Calculated properties

the aqueous conversion of [Fe(C6H5O7)(OH)(H2O)2]⁻ (octahedral, sextet, ligand bound by 1 alcohol O and 2 carboxyl O, protonated at carboxyl O) to [Fe(C6H5O7)(OH)(H2O)2]⁻ (octahedral, sextet, ligand bound by 1 alcohol OH and 2 carboxyl O, protonated at coordinated alcohol O), ligand, in any protonation state: citrate
functional: ωB97M-V/SMD//B3LYP-D4 with 12 explicit outer waters and a learned potential's vibrations
remark: not checked against measurements; unsure by about 10 kJ/mol
Gibbs energy change under standard-state conditions at 25 °C: 3.0 kJ mol⁻¹